- TaNb2CN2 (Immm), (010) surface, 4.4 Å film: DFT-PBE average DOS within approximately ±0.2 eV of the Fermi level 0.456 states/eV per atom
- delafossite PdCoO₂ (112̄0) (No. 166), 5.6 Å film: DFT-PBEsol average DOS within approximately ±0.2 eV of the Fermi level 0.697 states/eV per atom
- ordered Zr₀.₅Hf₀.₅N (110) (No. 123), 6.8 Å film: DFT-PBE average DOS within approximately ±0.2 eV of the Fermi level 0.341 states/eV per atom
- B27 TiSi (001), 7.4 Å film: DFT-PBE average DOS within approximately ±0.2 eV of the Fermi level 1.047 states/eV per atom
- Ru, (111) surface slab, about 11 Å thick, with Rh for the outermost Ru: DFT-r2SCAN average DOS within approximately ±0.2 eV of the Fermi level 1.216 states/eV per atom
- ScB2, (11-20) film, about 11 Å thick, with Al for the outermost Sc: DFT-PBEsol average DOS within approximately ±0.2 eV of the Fermi level 0.264 states/eV per atom
- corundum-type Ti2O3 (R-3c): PBE+U (remark: doubtful) average DOS within approximately ±0.2 eV of the Fermi level 0.257 states/eV per atom
- Co2HfSi2 (I4/mmm), (100) surface, 3.7 Å film: WC average DOS within approximately ±0.2 eV of the Fermi level 0.873 states/eV per atom
- AuAg₃, (0001) surface slab, about 10 Å thick, with Cu for the outermost Ag: DFT-PBE (remark: doubtful) average DOS within approximately ±0.2 eV of the Fermi level 0.249 states/eV per atom
- Ta2C, (10-10) film, about 8 Å thick, with W for the outermost Ta: DFT-PBE average DOS within approximately ±0.2 eV of the Fermi level 0.616 states/eV per atom
- In₆Al, (100) surface slab, about 12 Å thick, with Mg for the outermost In: DFT-PBEsol (remark: doubtful) average DOS within approximately ±0.2 eV of the Fermi level 0.413 states/eV per atom
- γ-TiCu (P4/nmm), (001) surface, 5.8 Å film: DFT-PBEsol average DOS within approximately ±0.2 eV of the Fermi level 2.279 states/eV per atom
- B11 TiAg (110), 6.1 Å film: DFT (LDA) average DOS within approximately ±0.2 eV of the Fermi level 1.216 states/eV per atom
- PtSeTe (P3m1), (11-20) surface, 7.8 Å film: DFT-r2SCAN average DOS within approximately ±0.2 eV of the Fermi level 0.613 states/eV per atom
- AgAs₂ (001) (No. 58), 11.3 Å film: DFT-PBEsol average DOS within approximately ±0.2 eV of the Fermi level 0.334 states/eV per atom
- TiMoCu₂ (100) (No. 31), 4.4 Å film: DFT-PBE average DOS within approximately ±0.2 eV of the Fermi level 0.840 states/eV per atom